Computed values

Formula & Symmetry & Case & Functional & Remark & Result \\
\hline
orthorhombic calcium aluminum germanide (Ca$_{2}$AlGe$_{2}$) & Ibam & (010) face & r²SCAN & on (010), N next to Ca, H to Ge & dissociative chemisorption energy of NH$_{3}$ with fragments on neighbouring sites at the r²SCAN level -0.62 eV \\
orthorhombic AgAsS(101) & Pnma & - & r²SCAN & on (101), N next to Ag, H to S & dissociative chemisorption energy of NH$_{3}$ with fragments on neighbouring sites at the r²SCAN level -0.07 eV \\
hexagonal indium titanium nitride (InTi$_{4}$N$_{3}$) & P6$_{3}$/mmc & (10$\bar{1}$0) face & r²SCAN & on (10−10), next to Ti & dissociative chemisorption energy of NH$_{3}$ with fragments on neighbouring sites at the r²SCAN level -1.88 eV; transition-state energy E$_{TS}$ for dissociative adsorption of NH$_{3}$ (r²SCAN) -0.027 eV \\
Li2Ca6Tl & Fmmm & (010) surface & r²SCAN & on (010), N next to Ca, H to Ca and Li & dissociative chemisorption energy of NH$_{3}$ with fragments on neighbouring sites at the r²SCAN level -2.14 eV \\